First-principles data

| compound | space group | system | theory | remark | result | expt. |
|---|---|---|---|---|---|---|
| Mg-Ta-Cu compound MgTaCu2 | P4/mmm, no. 123 | - | r²SCAN | - | ρ 9.280 g/cm³; ⟨dNN⟩ 2.713 angstrom; a-axis lattice constant 2.874 angstrom; lattice constant c 7.201 angstrom; Cu-site bond length averaged over the 14 nearest neighbours 2.887 angstrom | - |
| Hg2Zn3S4Se | R3m | - | r²SCAN | - | ρ 5.901 g/cm³; ⟨dNN⟩ 2.394 angstrom; a-axis lattice constant 3.977 angstrom; lattice constant c 49.57 angstrom; Hg-site bond length averaged over the 4 nearest neighbours 2.544 angstrom | - |
| Cs4SiCN4 | C2/m, no. 12 | - | r²SCAN | - | ρ 3.914 g/cm³; ⟨dNN⟩ 2.079 angstrom; a-axis lattice constant 12.89 angstrom; b-axis lattice constant 6.443 angstrom; lattice constant c 6.475 angstrom; ∠(a, c) of the conventional cell 97.87 deg | - |
| Cs3Rb3Au2Br4 | C2/m | - | r²SCAN | - | ρ 4.191 g/cm³; ⟨dNN⟩ 3.502 angstrom; a-axis lattice constant 8.722 angstrom; b-axis lattice constant 15.17 angstrom; lattice constant c 8.700 angstrom; ∠(a, c) of the conventional cell 109.5 deg | - |
| K6B2Sb2AsP | P1, no. 1 | - | r²SCAN | - | ρ 2.489 g/cm³; ⟨dNN⟩ 2.572 angstrom; a-axis lattice constant 6.816 angstrom; b-axis lattice constant 6.824 angstrom; lattice constant c 9.368 angstrom; average nearest-neighbor distance for phosphorus atoms 1.748 angstrom | - |
| vanadium indium oxide VInO3 | R-3, no. 148 | - | r²SCAN | - | ρ 6.214 g/cm³; ⟨dNN⟩ 2.023 angstrom; a-axis lattice constant 5.271 angstrom; lattice constant c 14.24 angstrom; In-site bond length averaged over the 6 nearest neighbours 2.194 angstrom | - |
| Ge2Te5 | C2/m, no. 12 | - | r²SCAN | - | ρ 5.565 g/cm³; ⟨dNN⟩ 2.741 angstrom; a-axis lattice constant 14.04 angstrom; b-axis lattice constant 4.172 angstrom; lattice constant c 9.888 angstrom; ∠(a, c) of the conventional cell 126.2 deg | - |
| Sc-Ta-Zr compound ScTa3Zr2 | P-62m, no. 189 | - | r²SCAN | - | ρ 10.41 g/cm³; ⟨dNN⟩ 3.033 angstrom; a-axis lattice constant 5.278 angstrom; lattice constant c 5.091 angstrom; Ta-site bond length averaged over the 12 nearest neighbours 3.071 angstrom | - |
| Ru-Ni-Cu-Al compound RuNiCu2Al4 | Pmmm, no. 47 | - | r²SCAN | - | ρ 6.454 g/cm³; ⟨dNN⟩ 2.528 angstrom; a-axis lattice constant 3.018 angstrom; b-axis lattice constant 5.788 angstrom; lattice constant c 5.814 angstrom; Ru-site bond length averaged over the 14 nearest neighbours 2.712 angstrom | - |
| SnSi3 | Pmn21 | - | r²SCAN | - | ρ 3.602 g/cm³; ⟨dNN⟩ 2.406 angstrom; a-axis lattice constant 4.038 angstrom; b-axis lattice constant 8.101 angstrom; lattice constant c 5.719 angstrom; Sn-site bond length averaged over the 4 nearest neighbours 2.579 angstrom | - |
| MoOBr4 | P1, no. 1 | - | r²SCAN+D3(BJ) | - | ρ 4.557 g/cm³; ⟨dNN⟩ 2.207 angstrom; average nearest-neighbor distance for bromine atoms 2.460 angstrom | - |
| potassium calcium phosphide KCaP | P4/nmm, no. 129 | - | r²SCAN | - | ρ 2.256 g/cm³; ⟨dNN⟩ 2.931 angstrom; a-axis lattice constant 4.390 angstrom; lattice constant c 8.412 angstrom; K-site bond length averaged over the 12 nearest neighbours 3.404 angstrom | - |
| strontium magnesium sulfide SrMg3S4 | Cmmm, no. 65 | - | r²SCAN | - | ρ 2.993 g/cm³; ⟨dNN⟩ 2.646 angstrom; a-axis lattice constant 7.704 angstrom; b-axis lattice constant 10.84 angstrom; lattice constant c 3.839 angstrom; Mg-site bond length averaged over the 6 nearest neighbours 2.675 angstrom | - |
| TiWCN | Amm2, no. 38 | - | r²SCAN | - | ρ 10.51 g/cm³; ⟨dNN⟩ 2.154 angstrom; a-axis lattice constant 2.900 angstrom; b-axis lattice constant 5.574 angstrom; lattice constant c 10.08 angstrom; Ti-site bond length averaged over the 6 nearest neighbours 2.201 angstrom | - |
| As3PTe6 | Cm | - | r²SCAN+D3(BJ) | - | ρ 5.908 g/cm³; ⟨dNN⟩ 2.665 angstrom; a-axis lattice constant 14.52 angstrom; b-axis lattice constant 3.983 angstrom; lattice constant c 9.964 angstrom; ∠(a, c) of the conventional cell 94.86 deg | - |
| ordered In0.25Ga0.75Sb | R3m, no. 160 | - | r²SCAN | - | ρ 5.535 g/cm³; ⟨dNN⟩ 2.674 angstrom; a-axis lattice constant 4.411 angstrom; lattice constant c 43.32 angstrom; Sb-site bond length averaged over the 4 nearest neighbours 2.704 angstrom | - |
| HgTeSeS | C2/m, no. 12 | - | HSE06+D3 | - | ρ 6.839 g/cm³; ⟨dNN⟩ 2.507 angstrom; a-axis lattice constant 14.20 angstrom; b-axis lattice constant 3.884 angstrom; lattice constant c 7.941 angstrom; ∠(a, c) of the conventional cell 103.1 deg | - |
| platinum silver phosphide Pt5AgP | P4/mmm, no. 123 | - | r²SCAN | - | ρ 17.05 g/cm³; ⟨dNN⟩ 2.523 angstrom; a-axis lattice constant 3.917 angstrom; lattice constant c 7.076 angstrom; Ag-site bond length averaged over the 12 nearest neighbours 2.841 angstrom | - |
| Ca-Rh-Cu compound CaRhCu4 | F-43m, no. 216 | - | r²SCAN | - | ρ 7.808 g/cm³; ⟨dNN⟩ 2.593 angstrom; a-axis lattice constant 6.965 angstrom; Rh-site bond length averaged over the 16 nearest neighbours 2.918 angstrom | - |
| RbTlPdF3Br | Pm, no. 6 | - | HSE06 | - | ρ 5.287 g/cm³; ⟨dNN⟩ 2.298 angstrom; a-axis lattice constant 6.590 angstrom; b-axis lattice constant 3.911 angstrom; lattice constant c 6.619 angstrom; ∠(a, c) of the conventional cell 101.0 deg | - |
| lanthanum titanium silicide LaTi2Si4 | I4/mmm, no. 139 | - | r²SCAN | - | ρ 4.793 g/cm³; ⟨dNN⟩ 2.607 angstrom; a-axis lattice constant 6.582 angstrom; lattice constant c 5.550 angstrom; Si-site bond length averaged over the 11 nearest neighbours 2.863 angstrom | - |
| Mn-Co-Al compound Mn2CoAl | F-43m, no. 216 | uniaxially strained by +0.5% along [001] | r²SCAN | - | ρ 6.309 g/cm³; ⟨dNN⟩ 2.558 angstrom; minimum first-shell distance around Al 2.558 angstrom; longest Al bond length in the first coordination shell 2.558 angstrom; average lateral strain -0.232 % | - |
| NbVRh4Sn2 | Cmmm | - | r²SCAN | not the ground state | ρ 10.47 g/cm³; ⟨dNN⟩ 2.769 angstrom; a-axis lattice constant 5.830 angstrom; b-axis lattice constant 7.413 angstrom; lattice constant c 5.817 angstrom; mean bond length at the V site for 12-fold coordination 2.819 angstrom | - |
| mercury bromide HgBr2 | P3m1, no. 156 | - | r²SCAN+rVV10 | - | ρ 6.798 g/cm³; ⟨dNN⟩ 2.822 angstrom; a-axis lattice constant 4.036 angstrom; lattice constant c 18.73 angstrom; Hg-site bond length averaged over the 6 nearest neighbours 2.822 angstrom | HgBr2 (rhombic, Cmc21): density = 6.109 g/cm³ (298 K) |